Calculated properties

Compound & Space group & System & experimental value & Theory & Result \\
\hline
Ag2AlBiO4 & P2/m & - & - & revM11 & calculated smallest direct gap 7.759 eV \\
In3Al2PSb4 & C2 & - & - & r2SCAN & calculated smallest direct gap 0.873 eV \\
MgGeP2 & I-42d & +2% biaxial strain in the (001) plane & unstrained MgGeP2 (sphalerite, F-43m): band gap 2.0 eV & PBEsol & calculated smallest direct gap 1.103 eV \\
LaTlSeTe & P-6m2 & - & - & HSE06 & calculated smallest direct gap 2.692 eV \\
TlNa4Cl5 & Immm & - & - & vdW-DF-cx & calculated smallest direct gap 3.307 eV \\
Sn4Ge4SeSTe6 & P-1 & - & - & PBE0 & calculated smallest direct gap 0.969 eV \\
zirconium germanate & P4/nbm & (001) plane strained biaxially by +2% & - & GW (G₀W₀@r²SCAN) & calculated smallest direct gap 5.113 eV \\
MgLa2SiO6 & R-3 & (0001) plane strained biaxially by -2.4% & - & HSE06 & calculated smallest direct gap 5.434 eV; hole mass (harmonic mean over directions) 1.688 m_e; energy relative to the unstrained cell 16.53 meV/atom; mean in-plane stress, positive in tension -10.15 GPa \\
InGa2TeSe2 & P3m1 & (0001) plane strained biaxially by +2% & - & SCAN & calculated smallest direct gap 0.163 eV \\
C4H6N2S2Sn & Pmmn & at 1 GPa & - & HSE06+D3 & calculated smallest direct gap 4.974 eV \\
CuCdAlSe3 & Cm & - & - & HSE06 & calculated smallest direct gap 1.388 eV \\
germanium diselenide & I-42d & (001) plane strained biaxially by +1.6% & unstrained GeSe2 (P21/c): band gap 2.5 eV (crystalline) & r2SCAN & calculated smallest direct gap 2.255 eV \\